DFT results

compound & space group & case & method & electric quadrupole interaction constant eQV_zz/h of O-17 [MHz] & Voronoi spin population of the atom [electrons] \\
\hline
monoclinic HfO2 & P2_1/c, #14 & W–Sc complex (W_Hf–Sc_Hf), charge -1, spin 1, about C1 symmetry, nucleus: O with 1 W at 1.99 Å, 1 Hf at 2.03 Å and 1 Sc at 2.17 Å, 1.99 Å from the atom with the most spin & r²SCAN on HSE06 geometries & -2.25 & 0.064 \\